{"formula": "w-aluminum nitride", "case": "Zn-H pair (Zn_Al–Hᵢ), charge +1, spin 1/2, about Cs symmetry, nucleus: Al with 4 N at 1.88 to 1.90 Å, 4.94 Å from the atom with the most spin, mean of 2 alike", "xc": "DD-PBE0 on HSE06 geometries", "²⁷Al quadrupolar coupling constant [MHz]": -1.87, "N↑ − N↓ in the atom's Voronoi cell [electrons]": 0.004}